[DFT-r2SCAN] MgAuSb (F-43m), in the MgPtSb lattice: average DOS within approximately ±0.2 eV of the Fermi level = 0.120 states/eV per atom, direction-averaged Drude plasma frequency = 2.173 eV, ρ × λ (directional average) = 63.68 10⁻¹⁶ Ω m²